{"compound": "LaTaO4", "space_group": "I41/amd", "method": "r2SCAN meta-GGA", "wavenumber of the lowest-lying optical phonon at the Brillouin zone centre (negative if imaginary) [1/cm]": 80.59, "mean κ_lat (T = 300 K) [W/m·K]": 5.616, "phonon thermal conductivity perpendicular to the c-axis at 300 K [W/m·K]": 4.827, "c-axis component of the lattice thermal conductivity tensor at 300 K [W/m·K]": 7.194, "average lattice thermal conductivity of the isotopically pure crystal at 300 K [W/m·K]": 5.619}
{"compound": "MgZrZn", "space_group": "P4/nmm", "system": "biaxially strained by +3.6% in the (001) plane, cell otherwise fixed", "method": "DFT (PBEsol)", "wavenumber of the lowest-lying optical phonon at the Brillouin zone centre (negative if imaginary) [1/cm]": 66.85}